Simulation summary

We ran isotropic Eliashberg theory in r2SCAN on La₅AsS₄ in I4/mmm, tetragonal and found that its r2SCAN superconducting transition temperature from isotropic Eliashberg theory is 0.0 K. We ran isotropic Eliashberg theory in r2SCAN on Sc3Sb2Se in Immm and found that its r2SCAN superconducting transition temperature from isotropic Eliashberg theory is 0.0 K.